Simulation summary

According to DD-PBE0, amorphous indium gallium zinc oxide (In:Ga:Zn = 2:1:1 in atomic ratio) with interstitial chlorine (at a site where it rests at charge -1 as a chloride ion, with Cl bonded to Zn at 2.31 Å, In at 2.71 Å, In at 2.88 Å, In at 2.98 Å, Fermi level at the conduction band minimum, against ½Cl2) (remark: a learned potential made the glass; not checked against measurements; one site in one model) has a defect formation energy, q = -1 of -1.83 eV. At the CCSD(T)//ωB97X-D3(BJ) level, SnCl4 + Al(C2H5)3 → Sn(C2H5)Cl3 + Al(C2H5)2Cl (gas-phase ligand exchange) (remark: not checked against measurements) shows a Δ_rH(298 K) of -122.2 kJ mol⁻¹. According to ωB97M-V/C-PCM//B3LYP-D4, the splitting of the silicon model compound Si(SiH3)2F-SiH3 at the Si-Si bond by the HF2⁻ anion in water (1 M etchant, 3 more waters treated explicitly, associative channel) (remark: this method missed its lab check; no saddle was found, so a constrained structure stands in for it) has a free energy of the Si–F bond-forming transition state TS1 relative to the isolated reactants at 25 °C of 48.0 kJ mol⁻¹. According to HSE06-D3(BJ)//r²SCAN+rVV10, the reaction Sb (adatom) + As (top layer) → Sb (top layer) + As (adatom) (incorporation of an adatom) on clean AlAs(110) (1.36 nm² cell) (remark: not checked against measurements) has an energy of incorporation, negative when favorable of 0.52 eV. At the r2SCAN level, an H atom (neighbours Zn at 1.70 Å (which has 3 O), Zn at 1.76 Å (3 O); nearest O at 2.80 and 2.83 Å) at interstitial H (charge -1; as H on metal; nearest metals Zn at 1.7 Å, Zn at 1.8 Å, Zn at 2.6 Å, Zn at 3.3 Å and Zn at 3.3 Å) in amorphous gallium zinc oxide with an atomic Ga:Zn ratio of 1:5 (remark: such values missed their lab check, which had only other elements; a learned potential made the glass; usually not the lowest form at this charge) shows a nuclear quadrupole coupling constant C_Q of ²H of 0.066 MHz and an asymmetry parameter η of the electric field gradient tensor of 0.10. At the ωB97M-V//ωB97X-D3(BJ) level, gaseous BEt2 (name: diethylboron) shows an adiabatic ionization energy of 5.74 eV. According to RPBE//rev-vdW-DF2, the reaction SiH2I2(a) → SiHI2(a) + H(a) on PtSi(011), Si termination, b < a < c axis convention (remark: the barrier may be too low, as DFT didn't follow the whole path; the reactant is unbound in this method, so this means little) has an activation energy (E_a) relative to the adsorbed reactant state of 0.47 eV. At the r2SCAN level, InGaZnO4 (R3m) with Ti on 25% of the In sites (3.1×10²¹ cm⁻³) (crystal with Ga and Zn in separate layers, periodic array of neutral dopants, at the undoped r2SCAN lattice, no spin-orbit coupling) (remark: the same calculation in HSE06 missed its lab check; dopant states pin the Fermi level, so the carrier count is an estimate) shows a calculated E_g(doped) − E_g(undoped), taken between host-like band edges of 0.215 eV. According to CCSD(T)//ωB97X-D3(BJ), cleavage of the InCl2–SiH3O bond in gas-phase InCl2(OSiH3) (remark: not checked against measurements) has a D_0 of 3.81 eV. According to PBEsol on r²SCAN geometries, one impact of a neutral 15 eV He atom on bare W(100) (incident along the normal, on a line that passes 0.46 Å from W at the top and 1.80 Å from W 1.5 Å below the top, slab at 0 K, at the moment of the greatest force on the projectile) (remark: not checked against measurements; one trajectory, not a mean) has a potential energy change ΔE_pot from the resting slab and far-off projectile of 12.39 eV. According to HSE06 at r²SCAN's lattice, a Mg–H defect pair (Mg_Si–H_i) in β-Si3N4 in P63/m (charge 0, Cs symmetry, local vibrational mode: the 3rd highest of 3 found about its light atoms, mostly of atoms other than the defect's H, in a phonon gap) (remark: its lab check passed, but had no case like this; may lie within the host's longitudinal optical band) has a harmonic vibrational frequency of 769 cm-1. At the PBEsol ΔSCF on r²SCAN+rVV10 geometries level, a Ta atom (in C8H24N4Ta; bonded to 4 N, and to Rh of the surface) of reacted Ta(NMe2)5 (split into C8H24N4Ta (on Rh) and C2H6N (on Rh)) on clean (111) surface of rhodium (areal coverage of 1.01 per square nanometer) (remark: its lab check passed, but had no case like this; its calibration, in a metal, may not carry over; other products may be lower; less sure for a transition metal in a compound) shows a Ta 4f7/2 core-level binding energy relative to E_F (calibrated against one experimental peak) of 23.75 eV. At the r2SCAN level, a random fcc Cu0.917Ge0.083 alloy shows an a of 3.609 Å, a Cu-Cu bond length (average) of 2.549 Å, an average Cu-Ge nearest-neighbor distance of 2.565 Å and a Ge-Ge bond length (average) of 2.810 Å. According to RPBE ΔSCF on r²SCAN+rVV10 geometries, a surface Ni atom (bonded to 4 Si, and to P of the adsorbate; 0.2 Å above the adsorbate-free surface's top heavy atom) beside intact adsorbed PH3 on clean (010) face of orthorhombic NiSi (Pnma, shortest axis b) (areal coverage of 0.89 per square nanometer) (remark: its lab check passed, but had no case like this; the thin slab distorts; the surface is metastable, as it has a lower form; at best metastable, as a reacted form is lower) has a Ni 2p3/2 chemical shift referenced to the substrate's own Ni 2p3/2 line of -0.38 eV. According to HSE06 on r²SCAN geometries, a Ga atom (bonded to 4 O; to 5 O without the defect; 2.27 Å from the defect) at an O vacancy (charge 0; the missing O was bonded to 1 In and 3 Ga; nearest metals In at 1.8 Å, Ga at 1.9 Å, Ga at 2.3 Å, Ga at 2.3 Å and Ga at 3.2 Å) in amorphous In-Ga oxide (In:Ga = 1:2) (remark: such values missed their lab check; a learned potential made the glass) has a ⁷¹Ga quadrupolar coupling constant C_Q of -18.7 MHz. According to r2SCAN, the 12 non-hydroxyl O atoms (those within 4 Å of the defect) at interstitial H (charge -1; as a hydroxyl; nearest metals In at 2.6 Å, Ga at 2.6 Å, In at 2.6 Å, Ga at 2.9 Å and Ga at 3.3 Å) in amorphous mixed oxide of indium, gallium and zinc in the atomic proportions 1:2:1 (remark: not checked against measurements; a learned potential made the glass; metals trap two of the electrons, and in HSE06 such forms are almost never as stable as charge +1; includes a lasting rearrangement of the glass; without the cell's charged background, about 0.2 eV higher per unit of positive charge) has an average initial-state O 1s core-level binding energy shift relative to the same atoms in the defect-free structure of -0.06 eV. At the r²SCAN+rVV10 level, In-doped antipolar orthorhombic Pbca Hf0.5Zr0.5O2 with 18.8% In on the cation sites and 4.69% charge-compensating O vacancies on the O sites (unstressed, disorder represented by a single Hf13Zr13In6O61 quasirandom cell) shows an effective coordination number of indium of 6.0, an average length of bonds to In of 2.182 Å, an effective coordination number of hafnium of 6.5, an average length of bonds to Hf of 2.122 Å, an effective coordination number of zirconium of 6.6 and an average length of bonds to Zr of 2.142 Å. According to r²SCAN+rVV10, a C atom (bonded to 3 H and Si; one of 12 alike) of gaseous bis(bis(trimethylsilyl)amido)germanium (Ge(hmds)2) (isolated gas-phase molecule) has an internuclear distance of the carbon-hydrogen bond of 1.09 Å and an internuclear distance of the carbon-silicon bond of 1.87 Å. According to RPBE, an ordered alloy with Ge on 1 of 16 Si sites in Si in Fd-3m (cell formula Si15Ge, SG F-43m, charge 0, shear plane (111), shear direction [11-2], other σ_ij = 0) has a true stress in shear at 21% strain of 7.10 GPa, a true stress in shear at 24.5% strain of 7.39 GPa, a true stress in shear at 28% strain of 7.51 GPa, a true stress in shear at 31.5% strain of 7.62 GPa and a true stress in shear at 35% strain of 7.46 GPa. According to HSE06, a single water molecule incorporated molecularly or as two hydroxyl groups in amorphous indium gallium zinc oxide (In:Ga:Zn = 1:4:1) (at a site beside a void where it rests at charge 0 as a whole molecule, with O bonded to In at 2.31 Å, Fermi level at the conduction band minimum, against water vapour) (remark: a learned potential made the glass; not checked against measurements, and a related check on crystals missed; without dispersion; one site in one model) has a defect formation energy, q = 0 of -0.01 eV. According to r2SCAN, an O vacancy in amorphous Ga-Zn oxide (Ga:Zn = 2:1) (168-atom sample no. 1) (remark: a learned potential made the glass; not checked against measurements; the RPA puts such levels lower in energy) has a defect level +2/0 below E_C (positive = below the CBM), with each charge state at its minimum-energy site of -0.04 eV. At the PBEsol (partly with r²SCAN force constants) + T-matrix and Boltzmann transport level, Nb substituting for Al in α-Al2O3 in R-3c (1 × 10^20 defects per cm^3, each with charge -1 and 3 unpaired electrons, no phonon scattering by free carriers) (remark: the same calculation in r2SCAN missed its lab check on dopants that give free carriers; the defect's scattering is probably a little low; leaves out scattering by the defect's spin or reorientation) shows a ⟨τ_ph-def⁻¹⟩ at 2 THz (IFC perturbation only) of 1.1 ns⁻¹, a ⟨τ_ph-def⁻¹⟩ at 3 THz (IFC perturbation only) of 6.0 ns⁻¹, a ⟨τ_ph-def⁻¹⟩ at 4 THz (IFC perturbation only) of 22 ns⁻¹, a ⟨τ_ph-def⁻¹⟩ at 6 THz (IFC perturbation only) of 110 ns⁻¹, a ⟨τ_ph-def⁻¹⟩ at 8 THz (IFC perturbation only) of 110 ns⁻¹ and a ⟨τ_ph-def⁻¹⟩ at 12 THz (IFC perturbation only) of 150 ns⁻¹. At the RPBE level, interstitial F at the metastable form of the coincidence interface of Al3Sc(111) with N-terminated wurtzite AlN(000-1) (one solute atom per 1.16 nm², matched at 4:13 surface cells, rotated by 13.9°, AlN strained by 3.2% and 3.2%) (remark: the same calculation in r2SCAN missed its lab check; an idealized interface, with no sites tried inside the AlN; the clean interface may be only metastable; the conductor would break within itself first; the fracture surfaces are metastable) shows a Rice-Wang change in cleavage work per impurity atom (negative when embrittling), impurity left on the Al3Sc side of the cleaved interface of -1.70 eV. At the ωB97M-V/SMD//B3LYP-D4 level, H3PO4-induced splitting of InCl2(H2O)-AsH2 (InAs model cluster) at its In–As bond under aqueous conditions (3 additional explicit water molecules, 1 M etchant, pathway in which the metal first binds the incoming group) (remark: this method missed its lab check; the metal has fewer neighbors than in many solids, so may react far more easily than its film; the metal may hold too few waters; ωB97M-V's barriers on metals are below measured ones) shows a gas-phase electronic contribution to the activation free energy at 25 °C of -82.5 kJ mol⁻¹, an implicit-solvent correction to the activation free energy at 25 °C of 82.6 kJ mol⁻¹, a ZPE part of the Gibbs barrier (25 °C) of -0.8 kJ mol⁻¹, a thermal enthalpy contribution to the Gibbs free energy of activation at 25 °C of -3.7 kJ mol⁻¹ and an activation entropy term −TΔS‡ at 25 °C of 66.5 kJ mol⁻¹. At the transition-state theory on r²SCAN+rVV10 level, the reaction HfCp(NMe2)3 → C11H22HfN3* + H* (by C-H scission; HfCp(NMe2)3 = (cyclopentadienyl)tris(dimethylamido)hafnium) at a full inhibitor layer of aniline (bound by aniline → C6H6N* + ½ H2; 5.4 per nm²) on bare Cu(111) (1.48 nm² cell, gas at 10 Pa) (remark: not checked against measurements; a surface atom is drawn up, over an unknown barrier; from a constrained structure, not a true saddle; the final products' energy is unknown; with estimated vibrations) shows a log10 of the site-normalised net rate (s⁻¹) at 150 °C, parallel reactions not considered of -33.9, a log10 of the site-normalised net rate (s⁻¹) at 250 °C, parallel reactions not considered of -27.9 and a log10 of the site-normalised net rate (s⁻¹) at 350 °C, parallel reactions not considered of -23.8. According to LDA, orthorhombic (oIII, Pca2_1) Hf0.75Zr0.25O2 with 3.12% of its oxygen sites left vacant without charge compensation (unstressed, disorder represented by a single Hf24Zr8O62 quasirandom cell) (remark: not checked against measurements) has a one third of the trace of the static dielectric tensor at fixed strain of 22.2, an ε_∞ (mean) of 5.75, a clamped static relative permittivity along a (long axis) of 19.8, an ε_b at fixed strain (static) of 24.3 and a static k value along the polar c axis at fixed strain of 22.4. According to rev-vdW-DF2, SiH3Br adsorbed on C54-TiSi2(111) with Si termination (remark: this method missed its lab check on binding energies; a pose with a barely broken bond is lower; some starts fell apart, so it may be short-lived) has a ΔG of adsorption at 200 °C and a pressure of 10 Pa, harmonic adsorbate model of 0.79 eV, a ΔG of adsorption at 300 °C and a pressure of 10 Pa, harmonic adsorbate model of 1.01 eV and a ΔG of adsorption at 400 °C and a pressure of 10 Pa, harmonic adsorbate model of 1.22 eV. According to r²SCAN+rVV10//rev-vdW-DF2, the reaction 5 Al3Sc(s) + Al(CH3CH(CH2)CH3)3(g) → 4 Al4C3(s) + 5 ScH2(s) + 17/2 H2(g) (remark: this method missed its lab check, putting depositions too far uphill) has an electronic reaction energy ΔE_r of -3.00 eV, a reaction free energy at 200 °C with each gas at 1 bar of -8.91 eV, a reaction free energy at 300 °C with each gas at 1 bar of -9.53 eV and a reaction free energy at 400 °C with each gas at 1 bar of -10.18 eV. At the a collision-limit estimate on PBE0-D3(BJ) level, the gas-phase reaction TaH → Ta + H (remark: not checked against measurements; spin-orbit coupling is treated only roughly; a ground state's spin is unsure) shows a log₁₀ of the upper-bound high-pressure-limit rate coefficient in s⁻¹ at 200 °C of -10.0, a log₁₀ of the upper-bound high-pressure-limit rate coefficient in s⁻¹ at 300 °C of -5.6 and a log₁₀ of the upper-bound high-pressure-limit rate coefficient in s⁻¹ at 400 °C of -2.6. According to r2SCAN, interstitial O near the interface of amorphous HfO2 on amorphous In3GaZn2O8 (1.0 Å into the amorphous HfO2 from interface 1, bonded to 1 In + 2 O at charge +2, bonded to 1 Hf + 1 In + 1 Zn at charge -2) (remark: one site in one model; a metastable level in HSE06; the glass itself may hold the carrier; the same calculation in HSE06 missed its lab check) has an E_t − E_v (0/-1), a-In3GaZn2O8 of 0.81 eV and an E_t − E_v (-1/-2), a-In3GaZn2O8 of 0.45 eV. At the rev-vdW-DF2 level, the reaction Ru(dmpd)2* + H* → Ru(dmpd)* + Hdmpd* on Ru(0001) (Hdmpd: 2,4-dimethyl-1,3-pentadiene, dmpd: 2,4-dimethylpentadienyl) (remark: this method puts whole depositions too far uphill) shows a ΔE of reaction with adsorbates at infinite separation of -2.80 eV. According to LC-ωPBE-D3(BJ)/SMD//B3LYP-D4 with no outer waters, the aqueous conversion of [Fe(C2H6O2)(H2O)4]³⁺ (octahedral, sextet, ligand bound by 2 alcohol OH, protonated at coordinated alcohol O ×2) to [Fe(C2H6O2)(H2O)6]³⁺ (pentagonal bipyramidal, sextet, ligand bound by 1 alcohol OH, protonated at alcohol O and coordinated alcohol O) (balanced by liquid water; ligand, in any protonation state: ethylene glycol) (remark: not checked against measurements) has a standard free energy change ΔG° at 25 °C of 43.3 kJ mol⁻¹.